BEEF-vdW on rev-vdW-DF2 geometries gives an ordered monolayer of the alkyne C12H5F17 (R-C≡CH → RCC* + ½ H2, R = 1H,1H,2H,2H-perfluorodecyl) on clean Ag(111) single-crystal surface (2.78 molecules per nm², 1 per cell) (remark: this kind of calculation missed its lab check; such changes were mostly too negative) a change in work function on coating of 0.42 eV.